Ga$_2$O$_3$ cluster model Ga(OH)$_2$(H$_2$O)-OGa(OH)$_2$(H$_2$O) in the intermediate state of its Ga–O bond-breaking reaction with NH$_3$ in water, 3 further explicit waters, etchant at 1 mol/L, a path on which the metal first binds the new group; at this point: with the bond whole and a new group other than water on the metal
functional: B3LYP-D4/C-PCM
angle θ between the newly formed bond and the bond to the leaving group (LG): 89 degrees